Simulation summary

LiCrF<sub>4</sub> (No. 65) was studied in derived from harmonic phonons (r²SCAN, with PBE+U's Born charges), where its C<sub>V</sub> per unit volume at 298 K (r²SCAN, harmonic) equals 3.12 MJ/(m³·K). Within DFT-r2SCAN, NaYCu2O4 (P4/mmm) is found to have a C<sub>V</sub> per unit volume at 298 K (r²SCAN, harmonic) of 2.98 MJ/(m³·K). Li<sub>3</sub>Cu<sub>2</sub>SbO<sub>6</sub> (No. 15) was studied in derived from harmonic phonons (r²SCAN, with PBEsol's Born charges), where its C<sub>V</sub> per unit volume at 298 K (r²SCAN, harmonic) equals 3.21 MJ/(m³·K). Li8Ca3MgF16 (I4/mmm) was studied in DFT-r2SCAN, where its C<sub>V</sub> per unit volume at 298 K (r²SCAN, harmonic) equals 3.33 MJ/(m³·K). rock-salt TiN (Fm-3m) was studied in DFT-r2SCAN, where its C<sub>V</sub> per unit volume at 298 K (r²SCAN, harmonic) equals 3.21 MJ/(m³·K).